## KSr2IO6 (P21/c)
r²SCAN shifted to the HSE06 gap results
direct absorption edge (α = 1 μm⁻¹): 5.33 eV
theoretical blueshift of the absorption onset from the bandgap: 0.65 eV
direct absorption edge (α = 10 μm⁻¹): 6.10 eV
absorption coefficient at 589 nm from direct transitions: 0.00 per μm
η_max of an ideal 0.5 μm thick solar cell (direct transitions only): 0.0 %

## NaZnPSe4 (I-4)
r²SCAN+rVV10 shifted to the HSE06 gap results
direct absorption edge (α = 1 μm⁻¹): 3.18 eV
theoretical blueshift of the absorption onset from the bandgap: 0.23 eV
direct absorption edge (α = 10 μm⁻¹): 3.53 eV
absorption coefficient at 589 nm from direct transitions: 0.00 per μm
η_max of an ideal 0.5 μm thick solar cell (direct transitions only): 2.8 %

## FrRa2Ni2F9 (R3m)
r²SCAN+U shifted to the HSE06 gap results
direct absorption edge (α = 1 μm⁻¹): 6.41 eV
theoretical blueshift of the absorption onset from the bandgap: 0.12 eV
direct absorption edge (α = 10 μm⁻¹): 6.71 eV
absorption coefficient at 589 nm from direct transitions: 0.00 per μm
η_max of an ideal 0.5 μm thick solar cell (direct transitions only): 0.0 %

## Cs2ReBr5F (I4mm)
r²SCAN+rVV10 shifted to the HSE06 gap results
direct absorption edge (α = 1 μm⁻¹): 3.21 eV
theoretical blueshift of the absorption onset from the bandgap: 0.35 eV
direct absorption edge (α = 10 μm⁻¹): 3.25 eV
absorption coefficient at 589 nm from direct transitions: 0.00 per μm
η_max of an ideal 0.5 μm thick solar cell (direct transitions only): 2.0 %

## RbBiHgF6 (P312)
r²SCAN shifted to the HSE06 gap results
direct absorption edge (α = 1 μm⁻¹): 4.97 eV
theoretical blueshift of the absorption onset from the bandgap: 0.03 eV
direct absorption edge (α = 10 μm⁻¹): 4.97 eV
absorption coefficient at 589 nm from direct transitions: 0.00 per μm
η_max of an ideal 0.5 μm thick solar cell (direct transitions only): 0.0 %

## C11H12N4 (P-1)
r²SCAN+rVV10 shifted to the HSE06 gap results
direct absorption edge (α = 1 μm⁻¹): 3.00 eV
theoretical blueshift of the absorption onset from the bandgap: 0.03 eV
direct absorption edge (α = 10 μm⁻¹): 3.15 eV
absorption coefficient at 589 nm from direct transitions: 0.00 per μm
η_max of an ideal 0.5 μm thick solar cell (direct transitions only): 4.5 %

## Cs2RbNdF6 (P21/c)
r²SCAN shifted to the HSE06 gap results
remark: 4f levels left out
direct absorption edge (α = 1 μm⁻¹): 8.45 eV
theoretical blueshift of the absorption onset from the bandgap: 0.14 eV
direct absorption edge (α = 10 μm⁻¹): 9.52 eV
absorption coefficient at 589 nm from direct transitions: 0.00 per μm
η_max of an ideal 0.5 μm thick solar cell (direct transitions only): 0.0 %

## Cs2CdV2O6Cl2 (Cm)
r²SCAN shifted to the HSE06 gap results
direct absorption edge (α = 1 μm⁻¹): 4.41 eV
theoretical blueshift of the absorption onset from the bandgap: 0.23 eV
direct absorption edge (α = 10 μm⁻¹): 4.60 eV
absorption coefficient at 589 nm from direct transitions: 0.00 per μm
η_max of an ideal 0.5 μm thick solar cell (direct transitions only): 0.0 %

## palladium(II) metaarsenate (P-31m)
r²SCAN shifted to the HSE06 gap results
direct absorption edge (α = 1 μm⁻¹): 3.53 eV
theoretical blueshift of the absorption onset from the bandgap: 0.07 eV
direct absorption edge (α = 10 μm⁻¹): 3.58 eV
absorption coefficient at 589 nm from direct transitions: 0.00 per μm
η_max of an ideal 0.5 μm thick solar cell (direct transitions only): 1.1 %

## NaYGe2Br8 (P-1)
r²SCAN+rVV10 shifted to the HSE06 gap results
direct absorption edge (α = 1 μm⁻¹): 3.55 eV
theoretical blueshift of the absorption onset from the bandgap: 0.00 eV
direct absorption edge (α = 10 μm⁻¹): 3.83 eV
absorption coefficient at 589 nm from direct transitions: 0.00 per μm
η_max of an ideal 0.5 μm thick solar cell (direct transitions only): 1.0 %

## Ra2Mn(OH)6 (P21/c)
r²SCAN+U shifted to the HSE06 gap results
direct absorption edge (α = 1 μm⁻¹): 4.85 eV
theoretical blueshift of the absorption onset from the bandgap: 1.24 eV
direct absorption edge (α = 10 μm⁻¹): 6.05 eV
absorption coefficient at 589 nm from direct transitions: 0.00 per μm
η_max of an ideal 0.5 μm thick solar cell (direct transitions only): 0.0 %

## Cs2NaMnO4 (P21/m)
r²SCAN+U shifted to the HSE06 gap results
direct absorption edge (α = 1 μm⁻¹): 3.65 eV
theoretical blueshift of the absorption onset from the bandgap: 0.06 eV
direct absorption edge (α = 10 μm⁻¹): 3.74 eV
absorption coefficient at 589 nm from direct transitions: 0.00 per μm
η_max of an ideal 0.5 μm thick solar cell (direct transitions only): 0.8 %

## BaLuF5 (C2/c)
r²SCAN shifted to the HSE06 gap results
direct absorption edge (α = 1 μm⁻¹): 9.77 eV
theoretical blueshift of the absorption onset from the bandgap: 0.28 eV
direct absorption edge (α = 10 μm⁻¹): 10.11 eV
absorption coefficient at 589 nm from direct transitions: 0.00 per μm
η_max of an ideal 0.5 μm thick solar cell (direct transitions only): 0.0 %

## epsilon-FeO(OH) (Pmn21)
r²SCAN+U shifted to the HSE06 gap results
direct absorption edge (α = 1 μm⁻¹): 3.54 eV
theoretical blueshift of the absorption onset from the bandgap: 0.31 eV
direct absorption edge (α = 10 μm⁻¹): 3.82 eV
absorption coefficient at 589 nm from direct transitions: 0.00 per μm
η_max of an ideal 0.5 μm thick solar cell (direct transitions only): 1.2 %

## PbTcO4Br (C2/m)
r²SCAN+rVV10 shifted to the HSE06 gap results
direct absorption edge (α = 1 μm⁻¹): 2.88 eV
theoretical blueshift of the absorption onset from the bandgap: 0.21 eV
direct absorption edge (α = 10 μm⁻¹): 3.10 eV
absorption coefficient at 589 nm from direct transitions: 0.00 per μm
η_max of an ideal 0.5 μm thick solar cell (direct transitions only): 5.9 %

## C30H28F4N12O6 (P-1)
r²SCAN+rVV10 shifted to the HSE06 gap results
direct absorption edge (α = 1 μm⁻¹): 4.14 eV
theoretical blueshift of the absorption onset from the bandgap: 0.21 eV
direct absorption edge (α = 10 μm⁻¹): 5.19 eV
absorption coefficient at 589 nm from direct transitions: 0.00 per μm
η_max of an ideal 0.5 μm thick solar cell (direct transitions only): 0.0 %

## Tl2HgUBr6 (P1)
r²SCAN+U shifted to the HSE06 gap results
direct absorption edge (α = 1 μm⁻¹): 3.19 eV
theoretical blueshift of the absorption onset from the bandgap: 0.42 eV
direct absorption edge (α = 10 μm⁻¹): 4.81 eV
absorption coefficient at 589 nm from direct transitions: 0.00 per μm
η_max of an ideal 0.5 μm thick solar cell (direct transitions only): 3.2 %

## Hf3SnO8 (P2)
r²SCAN shifted to the HSE06 gap results
direct absorption edge (α = 1 μm⁻¹): 5.79 eV
theoretical blueshift of the absorption onset from the bandgap: 0.28 eV
direct absorption edge (α = 10 μm⁻¹): 6.13 eV
absorption coefficient at 589 nm from direct transitions: 0.00 per μm
η_max of an ideal 0.5 μm thick solar cell (direct transitions only): 0.0 %

## C12H12B2N4 (P21/c)
r²SCAN+rVV10 shifted to the HSE06 gap results
direct absorption edge (α = 1 μm⁻¹): 4.13 eV
theoretical blueshift of the absorption onset from the bandgap: 0.13 eV
direct absorption edge (α = 10 μm⁻¹): 4.13 eV
absorption coefficient at 589 nm from direct transitions: 0.00 per μm
η_max of an ideal 0.5 μm thick solar cell (direct transitions only): 0.0 %

## PbGe4O9 (P321)
r²SCAN shifted to the HSE06 gap results
direct absorption edge (α = 1 μm⁻¹): 5.26 eV
theoretical blueshift of the absorption onset from the bandgap: 0.15 eV
direct absorption edge (α = 10 μm⁻¹): 5.70 eV
absorption coefficient at 589 nm from direct transitions: 0.00 per μm
η_max of an ideal 0.5 μm thick solar cell (direct transitions only): 0.0 %

## Sr2OSe (P21/c)
r²SCAN+rVV10 shifted to the HSE06 gap results
direct absorption edge (α = 1 μm⁻¹): 4.25 eV
theoretical blueshift of the absorption onset from the bandgap: 0.08 eV
direct absorption edge (α = 10 μm⁻¹): 4.56 eV
absorption coefficient at 589 nm from direct transitions: 0.00 per μm
η_max of an ideal 0.5 μm thick solar cell (direct transitions only): 0.0 %

## aluminum(III) oxide (R3m)
r²SCAN shifted to the HSE06 gap results
direct absorption edge (α = 1 μm⁻¹): 6.12 eV
theoretical blueshift of the absorption onset from the bandgap: 0.08 eV
direct absorption edge (α = 10 μm⁻¹): 7.40 eV
absorption coefficient at 589 nm from direct transitions: 0.00 per μm
η_max of an ideal 0.5 μm thick solar cell (direct transitions only): 0.0 %

## C12H16N6O10 (P-1)
r²SCAN+rVV10 shifted to the HSE06 gap results
direct absorption edge (α = 1 μm⁻¹): 4.52 eV
theoretical blueshift of the absorption onset from the bandgap: 0.47 eV
direct absorption edge (α = 10 μm⁻¹): 5.09 eV
absorption coefficient at 589 nm from direct transitions: 0.00 per μm
η_max of an ideal 0.5 μm thick solar cell (direct transitions only): 0.0 %

## C8H17N5O2 (P-1)
r²SCAN+rVV10 shifted to the HSE06 gap results
direct absorption edge (α = 1 μm⁻¹): 5.30 eV
theoretical blueshift of the absorption onset from the bandgap: 0.07 eV
direct absorption edge (α = 10 μm⁻¹): 5.31 eV
absorption coefficient at 589 nm from direct transitions: 0.00 per μm
η_max of an ideal 0.5 μm thick solar cell (direct transitions only): 0.0 %